Simulation summary

Y2FeB (space group R3m, #160) was studied in r2SCAN+SOC, where its orbital contribution to the Fe magnetic moment with spins oriented along the c axis equals 0.028 Bohr magnetons, its orbital contribution to the B magnetic moment with spins oriented along the c axis equals -0.008 Bohr magnetons, its μ_orb of Fe (spins ∥ a) equals 0.032 Bohr magnetons and its μ_orb of B (spins ∥ a) equals -0.003 Bohr magnetons. Within r2SCAN+SOC, Sc2ZrCo3 (space group P-3m1, #164) is found to have a μ_orb of Zr (spins ∥ a) of -0.010 Bohr magnetons. Within r2SCAN with HSE06 band edges, a W interstitial in La6WO12 (space group R-3, #148) (remark: further charges may be stable) is found to have a charge-state transition level (+6/+5) referenced to the VBM of 2.44 eV, a charge-state transition level (+6/+5) under the CBM of 2.13 eV, a charge-state transition level (+5/+4) referenced to the VBM of 2.56 eV, a charge-state transition level (+5/+4) under the CBM of 2.01 eV, a charge-state transition level (+4/+3) referenced to the VBM of 3.18 eV and a charge-state transition level (+4/+3) under the CBM of 1.39 eV. The 197Au Mössbauer spectrum of FeAuSb4 (space group P21/c, #14) was studied in r²SCAN, where its gold quadrupole splitting Δ equals 0.38 mm/s, its principal EFG component Vzz at the Au site equals 3.53 ×10²¹ V/m² and its Au quadrupolar asymmetry parameter ηQ equals 0.29.